{"compound": "BaZrO3 (perovskite, 8 f.u.) with Mg-for-Zr substitution (×1) and O vacancy (×1)", "system": "most stable arrangement identified, unstressed, Cm (No. 8), pseudo-cubic frame a ≤ b ≤ c, mechanically clamped monodomain at 0 K", "method": "DFT (LDA)", "remark": "not checked against measurements; functionals disagree on whether it's polar; the cell is polar, so this may be a frozen ferroelectric's response", "ΔD/(ε0 ΔE) along c between E = ±1 MV/cm": 45.7, "induced polarization P_ind at E = 1 MV/cm (along c, stiffer polarity) [μC/cm2]": 3.92, "energy storage density at 1 MV/cm in the stiffer direction along the c axis [J/cm³]": 1.95, "polarization change ΔP from 0 to 1 MV/cm along the softer of the ±c directions [μC/cm2]": 3.99, "stored energy density at 1 MV/cm along c (softer field polarity) [J/cm³]": 1.98}
{"compound": "vacancy-containing BaZrO3 perovskite (1 Ba-site and 1 O-site vacancy in 8 formula units)", "system": "lowest-energy ordering among those sampled, stress-free, SG Amm2, pseudocubic lattice parameters a ≤ b ≤ c, single domain at 0 K under clamped (fixed-strain) conditions", "method": "DFT (LDA)", "remark": "not checked against measurements", "ΔD/(ε0 ΔE) along c between E = ±1 MV/cm": 37.8, "field-induced polarization at 1 MV/cm along the c axis [μC/cm2]": 3.26, "energy stored per unit volume in a 1 MV/cm field parallel to c [J/cm³]": 1.62}
{"compound": "rutile TiO2 with 1 Ti replaced by Er and 1 by Ta in a supercell of 16 formula units", "system": "Cm symmetry, lowest in energy of the configurations tested, zero-stress cell, axes as in ideal rutile (a ≤ b), single domain at constant strain and 0 K", "method": "DFT-PBEsol", "remark": "the same calculation in r2SCAN+rVV10 missed its lab check; the rutile cell can't hold a distortion that may lower it; functionals disagree on how polar it is; undoped rutile TiO2 comes out much too soft", "b-axis relative permittivity between −1 and +1 MV/cm": 276, "polarization change ΔP along b under a field of 1 MV/cm applied in the stiffer sense [μC/cm2]": 24.20, "energy storage density at 1 MV/cm along b, in the stiffer direction [J/cm³]": 11.11, "field-induced polarization at 1 MV/cm along b in the softer sense [μC/cm2]": 24.54, "energy storage density at 1 MV/cm along b, in the softer direction [J/cm³]": 11.20}
{"compound": "perovskite SrZrO3 supercell of 8 formula units with 2 Sr replaced by La and another 1 Sr removed", "system": "lowest-energy configuration found, zero stress, space group Pm, pseudocubic axes a ≤ b ≤ c, single-domain response at 0 K and constant strain", "method": "DFT (LDA)", "remark": "not checked against measurements; the cell is polar, so this may be a frozen ferroelectric's response", "effective dielectric constant along the a axis over a ±1 MV/cm field range": 35.0, "a-axis polarisation induced by a field of 1 MV/cm in the less polarisable sense [μC/cm2]": 2.93, "energy-storage density W at E = 1 MV/cm (E ∥ a, stiffer sense) [J/cm³]": 1.45, "induced polarization along the a axis at 1 MV/cm for the softer field polarity [μC/cm2]": 3.10, "Wst (1 MV/cm, E ∥ a, softer sense) [J/cm³]": 1.56}
{"compound": "(K,Ta)-substituted perovskite CaTiO3 with 1 K_Ca and 1 Ta_Ti in a 8-f.u. cell", "system": "one stress-free quasi-random supercell, space group: P1, pseudocubic axes: a ≤ b ≤ c, single domain, temperature: 0 K, strain: fixed", "method": "DFT-PBEsol", "remark": "the same calculation in r2SCAN+rVV10 missed its lab check; the perovskite cell's tilts and polarity may come from its cation order; the cell is polar, so this may be a frozen ferroelectric's response; r2SCAN+rVV10 overestimates undoped CaTiO3's permittivity", "effective dielectric constant along the a axis over a ±1 MV/cm field range": 176, "a-axis polarisation induced by a field of 1 MV/cm in the less polarisable sense [μC/cm2]": 11.66, "energy-storage density W at E = 1 MV/cm (E ∥ a, stiffer sense) [J/cm³]": 4.77, "induced polarization along the a axis at 1 MV/cm for the softer field polarity [μC/cm2]": 19.27, "Wst (1 MV/cm, E ∥ a, softer sense) [J/cm³]": 7.08}
{"compound": "perovskite BaTiO3 with 2 Ba replaced by Pb in a supercell of 8 formula units", "system": "single SQS, zero stress, Cm, pseudocubic a ≤ b ≤ c, monodomain, 0 K, clamped", "method": "DFT-PBEsol", "remark": "the same calculation in r2SCAN+rVV10 missed its lab check; seems to include a switch that may be irreversible; the cell is polar, so this may be a frozen ferroelectric's response", "b-axis relative permittivity between −1 and +1 MV/cm": 264, "polarization change ΔP along b under a field of 1 MV/cm applied in the stiffer sense [μC/cm2]": 8.83, "energy storage density at 1 MV/cm along b, in the stiffer direction [J/cm³]": 3.95, "field-induced polarization at 1 MV/cm along b in the softer sense [μC/cm2]": 37.77, "energy storage density at 1 MV/cm along b, in the softer direction [J/cm³]": 7.31}
{"compound": "anatase cell of 16 TiO2 units with B occupying 3 of the Ti sites and 1 of the interstitial sites", "system": "lowest-energy configuration found, relaxed to zero stress, space group P1, parent anatase axes with a ≤ b, single domain at 0 K and constant strain", "method": "r2SCAN+rVV10 with PBEsol's Born charges and ε∞", "remark": "this method missed its lab check", "effective dielectric constant along the a axis over a ±1 MV/cm field range": 33.9, "a-axis polarisation induced by a field of 1 MV/cm in the less polarisable sense [μC/cm2]": 2.87, "energy-storage density W at E = 1 MV/cm (E ∥ a, stiffer sense) [J/cm³]": 1.42, "induced polarization along the a axis at 1 MV/cm for the softer field polarity [μC/cm2]": 2.96, "Wst (1 MV/cm, E ∥ a, softer sense) [J/cm³]": 1.49}
{"compound": "perovskite-phase CaTiO3 with 1 scandium and 1 tantalum co-substituted for titanium in every 8 formula units", "system": "lowest-energy configuration found, zero stress, space group P1, pseudocubic axes a ≤ b ≤ c, single-domain response at 0 K and constant strain", "method": "DFT (LDA)", "remark": "the same calculation in r2SCAN+rVV10 missed its lab check; functionals disagree on how polar it is; the cell is polar, so this may be a frozen ferroelectric's response; r2SCAN+rVV10 overestimates undoped CaTiO3's permittivity", "effective dielectric constant along the a axis over a ±1 MV/cm field range": 112, "a-axis polarisation induced by a field of 1 MV/cm in the less polarisable sense [μC/cm2]": 8.48, "energy-storage density W at E = 1 MV/cm (E ∥ a, stiffer sense) [J/cm³]": 3.84, "induced polarization along the a axis at 1 MV/cm for the softer field polarity [μC/cm2]": 11.14, "Wst (1 MV/cm, E ∥ a, softer sense) [J/cm³]": 4.39}
{"compound": "anatase polymorph of TiO2 with 4 Mg and 8 Sb incorporated substitutionally at Ti sites for every 12 formula units", "system": "energetically preferred among the configurations studied, no residual stress, space group No. 8 (Cm), a ≤ b (ideal anatase host axes), monodomain at 0 K with strain held fixed", "method": "DFT (LDA)", "remark": "the same calculation in r2SCAN+rVV10 missed its lab check", "b-axis relative permittivity between −1 and +1 MV/cm": 9.70, "field-induced polarization along b at 1 MV/cm [μC/cm2]": 0.77, "stored energy density at 1 MV/cm along the b axis [J/cm³]": 0.38}
{"compound": "perovskite BaTiO3 supercell of 8 formula units with 2 Ba replaced by Nd and another 1 Ba removed", "system": "most stable ordering found, relaxed to zero stress, space group P4mm, pc axes ordered a ≤ b ≤ c, single domain at 0 K, clamped lattice", "method": "r2SCAN+rVV10 with PBEsol's Born charges and ε∞", "remark": "this method missed its lab check; the cell is polar, so this may be a frozen ferroelectric's response", "b-axis relative permittivity between −1 and +1 MV/cm": 206, "field-induced polarization along b at 1 MV/cm [μC/cm2]": 18.11, "stored energy density at 1 MV/cm along the b axis [J/cm³]": 5.68}